First-principles data

With ωB97M-V//r²SCAN+rVV10, we obtain for the reaction O-InMe(dmp)* + O3 → O-In(dmp)(OOOMe)* (oxidant's insertion; following O-H* + InMe2(dmp) → O-InMe(dmp)* + CH4; the grafted In is bonded to one O of the surface; dmp = 3-dimethylaminopropyl) on α-cristobalite SiO2(101) with 4.9 single silanols per nm² (1.63 nm² cell) (remark: not checked against measurements; an electron probably moves on adsorption; the surface has already gained unpaired spins) a ΔE<sub>ads</sub> before reaction (negative if bound) of -0.39 eV.

Calculations on the reaction GeH3SiH3(g) + H* → SiH3* + GeH4(g) (exchange with a surface group; the two bonds swap partners) at a surface Ge atom on H-covered Ge(110) (1.36 nm² cell) with rev-vdW-DF2//r²SCAN+rVV10 (remark: not checked against measurements) yield a ΔE<sub>ads</sub> before reaction (negative if bound) of -0.23 eV, a ΔE<sub>rxn</sub> from the separated reactants to the separated products of -0.22 eV, a reaction energy ΔE, separated reactants → adsorbed products (before desorption) of -0.37 eV and a desorption energy of the gas-phase product of 0.16 eV.

Calculations on the ligand transfer F* + BCl3 → Cl* + BFCl2, which hands Cl to a top Al atom (originally bonded to 2 O and 2 F; already with 2 Cl in place of as many F) on (0001) surface of fluorinated α-Al<sub>2</sub>O<sub>3</sub>, 10.2 F atoms/nm² (1.37 nm² surface cell) with rev-vdW-DF2//r²SCAN+rVV10 (remark: not checked against measurements; the starting surface has a lower form) yield an adsorption energy of the reactant in the initial state, negative when bound of -0.35 eV.

Calculations on the etch step (*N)SiF3 + CHF3(g) → *N(CHF2) + SiF4(g) (CHF3 breaking the last Si-N back bond; once the site has reacted with 2 HF) on β-Si3N4(0001) with 6.0 NH2 and 6.0 NH per nm² (1.50 nm² cell) with HSE06-D3(BJ)//r²SCAN+rVV10 with a CCSD(T) cluster correction (remark: not checked against measurements) yield an energy of adsorption before reaction (negative = favourable) of -0.32 eV, a ΔE (separated reactants → separated products) of -0.38 eV and an energy of the adsorbed products relative to the separated reactants of -0.74 eV.

With RPBE//r²SCAN+rVV10, we obtain for the etch step (*Si)3Si• + IF5(g) → (*Si)3SiF + IF4(g) (the dangling bond taking F from IF5) on Si(111):H (1 H per top Si) (1.15 nm² surface cell) (remark: not checked against measurements) an energy of adsorption before reaction (negative = favourable) of -0.03 eV and a ΔE (separated reactants → separated products) of -1.98 eV.